DFT results

1. Fd-3m diamond doped to a level of 5.5×10²¹/cm³ by replacing 3.12% of its C with N, neutral impurities periodically arranged on sites of 3m symmetry, cell dimensions from r2SCAN for the undoped crystal: r2SCAN meta-GGA (remark: not checked against measurements) mean nearest-neighbor distance of N 1.611 Å, shortest nearest-neighbor distance of N 1.476 Å, longest nearest-neighbor distance of N 2.015 Å, displacement of N from the lattice site 0.23 Å, magnetic moment per dopant 1 μB, mean nearest-neighbor distance of the replaced atom in the undoped host 1.541 Å